Computed values

Q: What does LDA give for NS3Sc4 (Pm-3m, no. 221) (remark: doubtful: the cell and its end members may not have kept one structure)?
A: The energy relative to the composition-weighted average of ScS and ScN in their Fm-3m forms is 208.5 meV atom⁻¹.